When tetragonal AgAl2LaPt (space group #129) is calculated with r²SCAN (remark: metallic, and in good metals electrons carry most of the heat), the Wiedemann–Franz electronic thermal conductivity at 300 K is 21 W/m·K, the Pugh's ratio B/G is 3.32, the longitudinal sound velocity is 4.20 km s⁻¹, the transverse elastic wave velocity vt is 1.95 km s⁻¹, the vm is 2.19 km s⁻¹, the Debye temperature (ΘD) is 239 K and the minimum lattice thermal conductivity is 0.60 W/m·K.